DFT results

Crystal & Space group & Theory & Volume per atom [Å3/atom] \\
\hline
NbPd$_{9}$Ag$_{2}$ intermetallic & P4/mmm, no. 123 & r²SCAN & 15 \\